Calculations on Hf on Al's site next to Sr on La's site in rhombohedral LaAlO3 [R-3c] (in its lowest form at each charge) with HSE06 (remark: rough, as the host's stress is far from linear; the supercell may bias an open shell's anisotropy; a charge isn't stable at this strain; not checked against measurements) yield an ε(+2/+1) − E_VBM for the lowest-energy orientation under [100] uniaxial stress at -1% strain of -0.059 eV.